Simulation summary

Calculations on a neutral Ir antisite on the Ga site (Ir_Ga) (site 1 of 2) in tetragonal MgScIr4Ga2 [P4/mmm] (32-atom cell, from the pure elements) with HSE06 (remark: doubtful: it includes the strain energy of another functional's geometry) yield a formation energy of 3.44 eV.
Calculations on cubic Tl2TcCl6 [Fm-3m] with SCAN yield an electronic density of states near the Fermi level (within about 0.4 eV) of 0.833 states/eV per atom.
With MS0, we obtain for trigonal Ta2Ti3Ru7 [P3m1] (remark: doubtful: it includes the strain energy of another functional's geometry) a formation enthalpy of -0.26 eV/atom.
Calculations on tetragonal SnGe4 [I4_1/a] with PBEsol yield an atomic volume of 25.0 A^3/atom.
With r²SCAN+rVV10, we obtain for the (11-20) surface of LaPbSbO6 [P312] (8.2 Å film) (remark: doubtful: it includes the strain energy of another functional's geometry) an E_surf of 1.37 J m-2.
Calculations on Al-site Pb (Pb_Al) in trigonal HfTi3Al2 [P-3m1] (1 in 12) with r²SCAN+rVV10 yield an electronic density of states near the Fermi level (within about 0.4 eV) of 0.902 states/eV per atom.
With r2SCAN, we obtain for Si-site Nb (Nb_Si) in HP3-silicon disulfide (1 in 8) a net spin magnetic moment per cell of 1 μB and a largest single-site spin moment (m_max) of 0.603 μB.
With r2SCAN, we obtain for a neutral Ti vacancy (site 3 of 4) in Ti7CN6 [C2/m] (42-atom cell) a mean outward NN displacement Δr around the defect of 0.071 Å and a largest displacement magnitude among host-lattice atoms of 0.114 Å.
Calculations on MnP-type MoAs [Pnma] with optPBE-vdW yield a formation enthalpy of -0.18 eV/atom.
With r2SCAN, we obtain for a (110) slab of tetragonal Ca4LaSe5 [I4/mmm] (8.9 Å film) a mean nearest-neighbour distance of 2.921 Å, a slab thickness between the outermost nuclei of 6.309 Å and a shortest interatomic contact of 2.869 Å.
With r2SCAN, we obtain for Si-site Ge (Ge_Si) in tetragonal Sr2RuRhSi2 [P-4m2] (12.5% Ge) (remark: doubtful: it relaxed to a cell whose proportions differ from the given one's by over 8%) an electronic density of states near the Fermi level (within about 0.4 eV) of 0.506 states/eV per atom.
With PBEsol, we obtain for rhombohedral Ti2CoAl [R3m] (remark: without LO-TO splitting) a highest Γ-point phonon frequency of 312 cm^-1.
With r2SCAN, we obtain for hexagonal Ti4AlC2S [P-6m2] a lattice parameter a of 3.129 Å, a cell parameter along the c axis of 12.45 Å, a ρ_calc of 4.319 g/cc, a mean nearest-neighbour distance of 2.268 Å and a shortest interatomic contact of 2.122 Å.
With r2SCAN, we obtain for Sn substituting for In in InGaPSb [P3m1] (11.1% Sn) an electronic density of states near the Fermi level (within about 0.4 eV) of 0.170 states/eV per atom.
Calculations on a neutral Ca vacancy (V_Ca) in tetragonal SrCaTe4 [P4/nbm] (24-atom cell, from the pure elements) with HSE06 (remark: doubtful: it includes the strain energy of another functional's geometry) yield a formation energy of 4.54 eV.
With MACE-MPA-0 (machine-learned potential), we obtain for a neutral Ti vacancy (V_Ti) in tetragonal TiMnRh2 [P4/mmm] (32-atom cell, from the pure elements) a formation energy of 2.63 eV.
Calculations on Si-site Ga (Ga_Si) (site 2 of 3) in monoclinic SiO2 (silicon dioxide) [C2/m] (1 in 12) with PBEsol yield a net spin magnetic moment per cell of 1 μB and a largest single-site spin moment (m_max) of 0.147 μB.
With LDA, we obtain for Cl-site Br (Br_Cl) (3-fold site) in rhombohedral Na2Mn3Cl8 [R-3m] (1 in 16) a net spin magnetic moment per cell of 30 μB and a largest single-site spin moment (m_max) of 4.306 μB.
Calculations on a (110) slab of tetragonal Ca2ScPd3 [P4/mmm] (9.5 Å film) with HSE06 (remark: doubtful: it includes the strain energy of another functional's geometry) yield an E_surf of 0.78 J m-2.
Calculations on a (110) thin film of Cs2CrF6 (about 13 Å thick) with r2SCAN yield a CBM depth below vacuum of 6.08 eV.
With r2SCAN, we obtain for a (110) thin film of Rb2MnCu2Te4 (about 8 Å thick (on the ordered crystal's own axes), with S for the outermost Te) a work function Φ of 4.20 eV.
With r²SCAN+D3(BJ), we obtain for rhombohedral Ir8SeO15 [R3] an electronic density of states near the Fermi level (within about 0.4 eV) of 0.565 states/eV per atom.
With PBEsol+DMFT, we obtain for hexagonal Mn6Ge2P [P-62m] a largest paramagnetic-state d-shell local moment at long times of 3.049 μB and a largest equal-time local magnetic moment of any d shell of 3.312 μB.
With LDA, we obtain for a sheet of GeSe [R-3m] (2 layers) (remark: doubtful) an electron effective mass m* of 0.26 m_e.